Computed values

According to r2SCAN+U+rVV10, CuNpBr6 (C2, no. 5) has a saturation magnetic polarisation Js of 0.091 T. At the r²SCAN level, U4Re7Si6 (Im-3m, no. 229) shows a saturation magnetic polarisation Js of 0.099 T and a spin polarization P at the Fermi energy of 40 %. According to r2SCAN+U+rVV10, KCrVCl6 (P-31c, no. 163) has a saturation magnetic polarisation Js of 0.30 T. According to r²SCAN, Rh2CoAl (P4/mmm, no. 123) has a saturation magnetic polarisation Js of 0.70 T and a spin polarization P at the Fermi energy of -72 %. At the r2SCAN+rVV10 level, Ag3PbCl8 (Cm, no. 8) shows a saturation magnetic polarisation Js of 0.082 T and a spin polarization P at the Fermi energy of -45 %. According to r2SCAN+rVV10, K4CrNp3S8 (R-3m) has a saturation magnetic polarisation Js of 0.43 T. According to r²SCAN, PtAlRhO6 (P-31c) has a saturation magnetic polarisation Js of 0.26 T and a spin polarization P at the Fermi energy of -90 %. At the r²SCAN level, FeNi12Cu3 (P4/mmm, no. 123) shows a saturation magnetic polarisation Js of 0.70 T and a spin polarization P at the Fermi energy of -62 %.